{"formula": "ZrIrNiSi2", "sg": "I-4m2", "xc": "HISS", "lowest optical phonon at the zone centre (negative if imaginary) [cm⁻¹]": 142.8}
{"formula": "Ti2VSn", "sg": "Ama2", "xc": "MACE-MPA-0 (machine-learned potential)", "shear modulus (Hill average) [GPa]": 42.68, "Young's modulus (Hill average) [GPa]": 114.0, "Poisson's ratio (Hill average)": 0.335, "longitudinal speed of sound in a polycrystal [km/s]": 5.132, "transverse speed of sound in a polycrystal [km/s]": 2.555, "elastic Debye temperature [K]": 332.9}
{"formula": "Cr3Ru", "sg": "Immm", "xc": "SevenNet-l3i5 (machine-learned potential)", "shear modulus (Hill average) [GPa]": 58.90, "Young's modulus (Hill average) [GPa]": 161.1, "Poisson's ratio (Hill average)": 0.367, "longitudinal speed of sound in a polycrystal [km/s]": 5.708, "transverse speed of sound in a polycrystal [km/s]": 2.613, "elastic Debye temperature [K]": 379.1}
{"formula": "Sr3CdS4", "sg": "Pm-3m", "xc": "PBEsol", "shear modulus (Hill average) [GPa]": 32.72, "Young's modulus (Hill average) [GPa]": 82.30, "elastic constant C11 [GPa]": 124.8, "elastic constant C12 [GPa]": 22.49, "elastic constant C44 [GPa]": 24.08, "Poisson's ratio (Hill average)": 0.258}